Calculated properties

At the r²SCAN+U level, V$_4$O$_9$ [Pnma, No. 62] shows a NN V–O separation of 1.58 Å. At the r²SCAN+rVV10 level, ordered Mg$_{0.5}$Zn$_{0.5}$Te [P-4m2, No. 115] shows a NN Zn–Te separation of 2.66 Å and a NN Mg–Te separation of 2.77 Å. At the r²SCAN+rVV10 level, Sr$_2$CdAs$_2$ [Cmc2$_1$, No. 36] shows a NN Cd–As separation of 2.69 Å and a NN Sr–As separation of 3.05 Å. According to r²SCAN+U, Cd$_2$Mn$_3$O$_8$ [C2/m, No. 12] has a NN Mn–O separation of 1.86 Å and a NN Cd–O separation of 2.21 Å.